Simulation summary

According to CHGNet 0.3.0+D3(BJ) (machine-learned potential), tritantalum pentanitride (Ta3N5) in #63 (-3.6% biaxial strain in the (001) plane) has an E_strained − E_unstrained of 38.47 meV per atom and a mean in-plane normal stress in the tension-positive convention of -13.25 GPa.
At the DFT (PBEsol) level, CaMnBi2 in #129 (remark: not the ground state) shows a net magnetic moment μ of 0.94 μB per atom.
At the DFT (PBE) level, Bi3Sb in #8 (+2.25% uniaxial strain along [100], other dimensions held) (remark: doubtful) shows an average DOS within approximately ±0.2 eV of the Fermi level of 0.097 states/eV per atom.
At the DFT (PBE) level, ordered Sn0.75Si0.25O2 in #47 (+2% biaxial strain in the (010) plane) shows a hole effective mass m_h* harmonically averaged over directions of 2.107 mₑ, an E_strained − E_unstrained of 12.80 meV per atom and a mean in-plane normal stress in the tension-positive convention of 8.568 GPa.
At the DFT (LDA) level, CSi7 in #38 (-1.2% biaxial strain in the (100) plane) shows an average volume per atom of 16.6 A^3/atom.
At the revTPSS level, CsY2CAs in #99 shows a theoretical energy band gap of 0.44 eV.
According to DFT (PBE), L12 scandium trialuminide (-0.75% biaxial strain in the (001) plane) has a lowest zone-centre optic mode frequency (negative when imaginary) of 232.4 cm⁻¹.
Measurements on SiO2 (α quartz, P3121) find a formation enthalpy of -911 kJ/mol (298.15 K). According to PBE+D3, silicon(IV) oxide (SiO2) in #141 has a ΔE_f of -2.66 eV atom⁻¹.
Experimentally, unstrained ZnS (2H, P63mc) has a band gap of 3.91 eV (2 K, gap at Gamma). At the HSE06@PBE level, wurtzite zinc monosulfide in #186 (+0.75% biaxial strain in the (10-10) plane) shows a theoretical energy band gap of 3.36 eV.
At the DFT (PBE) level, MgZn2O3 in #8 (+0.8% uniaxial strain along [100]) shows a lattice constant a of 12.03 angstrom, a cell length b of 3.292 angstrom, a lattice constant c of 7.733 angstrom, a mass per unit volume of 4.550 g/cm³, an average nearest-neighbour interatomic distance of 1.993 angstrom and a shortest Mg–neighbor distance in the first coordination shell of 1.979 angstrom.
According to LAK, K2PbGeO4 in #5 has a CBM effective mass of 1.24 mₑ.
According to DFT (PBEsol), Sc2V2CoCu in #123 has an average DOS within approximately ±0.2 eV of the Fermi level of 0.784 states/eV per atom, a spin polarization around the Fermi energy of 2.00 % and a maximum atom-resolved spin moment of 0.667 Bohr magnetons.